crystal  case  functional  remark  C_Q (e²qQ/h) of ⁶⁷Zn [MHz]  asymmetry parameter of the nuclear quadrupole interaction
low-density amorphous structure of InGaZnO4 at 4.75 grams per cubic centimetre  Zn atom (bonded to 4 O; 3.43 Å from the defect) at interstitial H (charge -1; as a hydroxyl; nearest metals Zn at 2.5 Å, In at 2.6 Å, Zn at 2.6 Å, In at 3.0 Å and Zn at 3.0 Å)  r2SCAN  such values missed their lab check; a learned potential made the glass; it may ionize in a larger cell; metals trap two of the electrons, and in HSE06 such forms are almost never as stable as charge +1  36.8  0.37